Computed values

PtBeZn in P63/mmc | r²SCAN | D_calc 12.06 g/cm^3 | energy relative to competing phases 107 meV per atom | cohesive energy 4.13 eV/atom | electronic density of states at the Fermi level N(E_F) 0.29 per eV per atom
RaWO4 in I41/amd | r²SCAN | D_calc 6.39 g/cm^3 | energy relative to competing phases 44 meV per atom | cohesive energy 6.25 eV/atom
ordered Hf0.25Zr0.75 in P-6m2, no spin | r²SCAN | D_calc 8.05 g/cm^3 | electronic density of states at the Fermi level N(E_F) 1.384 per eV per atom
RbPb2IO6 in R3 | r²SCAN+rVV10 | static k value 30.4
BeB2CN4 in Cm | r²SCAN+rVV10 | highest hole effective mass in any crystal direction 3.34 m_0 | energy separation to the next band at the valence band maximum 0.97 eV | smallest splitting between the lowest and next conduction bands near the conduction band minimum 0.84 eV | minimum vertical separation between the two highest valence bands near the VBM 0.48 eV
orthorhombic Ca2Si | HSE06 with spin-orbit coupling | ΔE_g (smallest vertical gap minus band gap, HSE06 with SOC) 0.00 eV | SOC-induced band gap narrowing (HSE06) 0.00 eV
BaPd2Ge in P63/mmc | r²SCAN | formation enthalpy -0.68 eV/atom
AuI2Cl in P-421m | r²SCAN+rVV10 | average volume per atom 33.0 Å³/atom